Crystal  Space group  Theory  ΔHf [eV per atom]
TiNb₃ intermetallic  Fm3̄m, #225  PBE  0.04
Mo₄VSiB₂  I4/mcm, #140  r²SCAN  -0.57